Computed values

Crystal; Symmetry; System; Method; Remark; Migration volume along a [Å^3]; ν0 (Vineyard), a-axis hop [THz]; Modulus of the transition state's imaginary vibrational frequency for the jump along the a axis [THz]
LuSi (lutetium monosilicide); Cmcm; Si_{i}; r2SCAN meta-GGA; not checked against measurements; 7.1; 6.2; 3.7